compound	space group	case	functional	remark	result
In3Ga2AlGeSb5	C2	close pair	SCAN+rVV10	doubtful: it includes the strain energy of another functional's geometry	pair interaction energy (negative = attractive) 0.085 eV
ZrNb2Mo2	Cmcm	(001) surface, 7.0 Å film	r2SCAN	-	surface formation energy 2.3 J m-2
tetragonal Al2IrRu3Ti2	No. 123	point defect Co_Ru (next to 4 Al and 4 Ti), 1 in 12	r2SCAN	-	average DOS within approximately ±0.4 eV of the Fermi level 0.266 states/eV per atom
monoclinic FeLaO6SnSr	No. 7	point defect Mn_Fe, 1 in 4	PBEsol	not the ground state	substitutional energy -1.1 eV
(010) orthorhombic In2S3 surface	No. 70	5.4 Å film	r2SCAN	-	surface formation energy 0.2 J m-2
Ba4Mg3Ag	P4/mmm	Pb substituting for Mg (14-fold site), 1 in 12	LDA	doubtful: it includes the strain energy of another functional's geometry	substitutional energy -1.4 eV
ScHfIr2	P4/mmm	-	PET-MAD-S 1.6 (machine-learned potential)	without LO-TO splitting	highest-frequency Γ mode without LO–TO splitting 273 cm⁻¹
(100) monoclinic BaCoCuF6 surface	No. 5	11.2 Å film	PBEsol	-	net magnetization 0.4 μ_B/atom